compound, space group, case, method, result
hexagonal RhAl₆Ge₂(101̄0) surface, P6̄2m, d_slab = 5.8 Å, r²SCAN+SOC, surface energy 0.77 J/m²
ZrNi2P2, I4/mmm, "Mo substituting for Zr, 1 in 5", DFT-PBEsol, density of states within about 0.4 eV of the Fermi level 0.421 states/eV per atom
orthorhombic MoP₂, Cmc2₁, "As substituting for P (As_{P}) (5-fold site), dopant: As, 4.17%", DFT-r2SCAN, lattice constant a 3.166 Å; lattice constant b 11.22 Å; lattice constant c 5.018 Å; mean distance from the doped site to its nearest neighbour 2.239 Å; change in volume per atom 0.654 %
monoclinic Nb₃Ni₅Sb₅, C2, -, DFT-PBEsol, transverse speed of sound in a polycrystal 2.813 km/s; elastic Debye temperature 348.8 K